Calculations on the gas-phase reaction SiI₃CH₃ + HI → SiI₄ + CH₄ with ωB97X-D3(BJ) yield a first reactant's reacting Si–C bond length of 1.85 Å, a Mayer bond index for the Si-C bond that reacts in the first reactant of 1.20, a Hirshfeld partial charge on the Si atom of the first reactant of 0.23 e, a length of the reacting H–I bond in the second reactant of 1.61 Å and a MBO(H–I) for the reacting bond in the second reactant of 0.99.
With ωB97X-D3(BJ), we obtain for the reactant complex of the gas-phase reaction Ru(C2H5)Cp(CO)2 + SiCl(OSiH3)3 → Ru(C2H5)Cl(CO)2 + Si(OSiH3)3(cyclo[CHCHCHCHCH]) (singlet; second reactant: a molecular model of a chloride; surface modeled: silica) a separation of the silicon and carbon atoms between which the reaction forms a bond of 4.32 Å and a bond order (Mayer) of the Si–C bond formed on going from reactants to products of 0.00.
Calculations on the first intermediate in the aqueous cleavage of the Si-C bond of SiF3-CH2OH (a cluster model of a low-k film, as made or after a plasma) by F⁻ (3 further explicit waters, etchant at 1 mol/L, associative path; at this point: adduct) with B3LYP-D4/C-PCM yield a Si–C(leaving group) distance of 1.887 Å.
Calculations on the intermediate in the aqueous cleavage of the Si-C bond of Si(OH)3-CF3 (a cluster model of a low-k film, as made or after a plasma) by OH⁻ (3 further explicit waters, etchant at 1 mol/L, associative path; at this point: adduct) with B3LYP-D4/C-PCM yield a Si–C(leaving group) distance of 2.009 Å.
With B3LYP-D4/C-PCM, we obtain for the first transition state in the aqueous cleavage of the Si-C bond of SiF3-CH2F (a cluster model of a low-k film, as made or after a plasma) by water (3 further explicit waters, in pure water, associative path; at this point: Si-O forms and H transfer) a Si–C(leaving group) distance of 1.869 Å, an unsigned wavenumber of the imaginary mode of 86 1/cm, a r(Si–O, forming) of 2.552 Å and an angle between the forming bond and the leaving-group bond of 177 °.
Calculations on the product complex of the gas-phase reaction Al(CH3CH(CH3)O)(CH3)2 + Si(NH2)(OSiH3)3 → Al(CH3CH(CH3)O)(CH3)(NH2) + Si(CH3)(OSiH3)3 (singlet; second reactant: a molecular model of an amino group on oxide; surface modeled: silicon oxynitride) with ωB97X-D3(BJ) yield a separation of the silicon and carbon atoms between which the reaction forms a bond of 1.84 Å and a bond order (Mayer) of the Si–C bond formed on going from reactants to products of 1.22.
Calculations on the first transition state for wet HF₂⁻ cleavage of the Si-C bond in Si(OH)₃-CH₃, a low-k organosilicate cluster model, in water (4 further explicit waters, etchant at 1 mol/L, associative path; at this point: Si-F forms) with B3LYP-D4/C-PCM yield a Si–C(leaving group) distance of 1.858 Å, an unsigned wavenumber of the imaginary mode of 155 1/cm, a r(Si–F, forming) of 2.308 Å and an angle between the forming bond and the leaving-group bond of 83 °.
With ωB97X-D3(BJ), we obtain for the post-reactive complex for Ga(CH₃)₃ + Si₂Cl₆ → Ga(SiCl₃)(CH₃)₂ + SiCl₃CH₃ (silylation, gas phase) (2S+1 = 1) a separation of the silicon and carbon atoms between which the reaction forms a bond of 1.83 Å and a bond order (Mayer) of the Si–C bond formed on going from reactants to products of 1.20.